Pb$_{2}$SnTiO$_{6}$ (No. 123); PET-MAD-S 1.6+D3(BJ) (machine-learned potential); mean atomic volume 13 Å³ per atom
LaMn2F8 (I-42m); PBE+U; formation enthalpy -3.4 eV/atom
Ni$_{4}$GeSi$_{3}$ (No. 146); DFT-PBE; lattice parameter a 6.433 angstrom; c 8.015 angstrom; density 6.792 g cm⁻³; mean nearest-neighbor separation 2.384 angstrom; shortest Ge–neighbor distance in the first coordination shell 2.452 angstrom; longest Ge bond length in the first coordination shell 2.499 angstrom
LiCu$_{4}$BiO$_{4}$ (No. 5), -1.5% biaxial strain in the (001) plane; DFT-PBEsol; CBM effective mass 0.88 m₀
PtPdSe2S2, sheet, +1.6% biaxial strain in its plane; GLLB-SC; orientationally averaged effective hole mass (harmonic average) 0.919 m₀
Cd4SSeTe2 (P3m1); DFT (r2SCAN); lattice parameter a 4.446 angstrom; c 29.03 angstrom; density 5.452 g cm⁻³; mean nearest-neighbor separation 2.683 angstrom
MnFe$_{3}$Sb$_{8}$O$_{16}$ (No. 21); DFT (r2SCAN); maximum spin magnetic moment on a single atom 4.520 Bohr magnetons
WMo3S8 (Pmm2), -1% biaxial strain in the (010) plane; PBE+D3(BJ) (remark: doubtful); CBM effective mass 0.66 m₀
Ce$_{2}$ZnZrO$_{6}$ (No. 225); DFT-PBE; maximum spin magnetic moment on a single atom 0.982 Bohr magnetons
Cd$_{2}$SeTe (No. 123), at 1.5 GPa; PET-OMat-S (machine-learned potential); C$_{44}$ 20.70 GPa; Poisson's ratio (Hill) 0.303; polycrystalline P-wave velocity 3.656 km/s; isotropic aggregate V$_{S}$ 1.944 km/s; Debye temperature derived from elastic moduli 219.2 K
BaAg$_{3}$Ga$_{4}$ (No. 123); RPBE; formation enthalpy -0.2 eV/atom
cubic PbTiO$_{3}$ (No. 221); RPBE (remark: doubtful); CBM effective mass 0.68 m₀
TiMoN$_{2}$ (No. 194), at 4 GPa; SevenNet-l3i5 (machine-learned potential); lowest optical phonon frequency at Γ (imaginary shown as negative) -153.1 cm⁻¹
rocksalt MnS, -2.4% biaxial strain in the (001) plane; revPBE (remark: not the ground state); total magnetic moment per atom 2.2 μB/atom
ScCu$_{2}$GaO$_{4}$ (No. 12); DFT-PBEsol; static dielectric constant ε$_{0}$ 13
Nb2WMoS8 (P3m1), +3% biaxial strain in the (0001) plane; PBE+D3(BJ); mean atomic volume 19 Å³ per atom
Ga$_{3}$AlN$_{4}$ (No. 6), at 15 GPa; GFN1-xTB (tight binding); mean atomic volume 11 Å³ per atom
fcc Co, no spin; RPBE (remark: doubtful: it includes the strain energy of another functional's geometry); energy relative to the ferromagnetically initialized state 252.2 meV per Co atom
InTe, free-standing 2D crystal; DFT-PBEsol (remark: without LO-TO splitting); highest optical phonon frequency at Γ 206 cm⁻¹
SnSi5C6 (P3m1); DFT-PBE; theoretical bandgap energy 0.9 eV
Hf$_{2}$ZrCN$_{2}$ (No. 164), +2% uniaxial strain along [0001]; DFT-PBE; average DOS within approximately ±0.2 eV of the Fermi level 0.264 states/eV per atom
h-BN, +1.8% shear strain between [1-100] and [11-20]; DFT (LDA); CBM effective mass 0.51 m₀
cubic Ba2BiTaO6 (Fm-3m); SevenNet-l3i5 (machine-learned potential); mean atomic volume 16 Å³ per atom
Ba$_{2}$ZrTiO$_{6}$ (No. 123), +1% biaxial strain in the (110) plane; DFT-PBE; theoretical min. direct gap 1.922 eV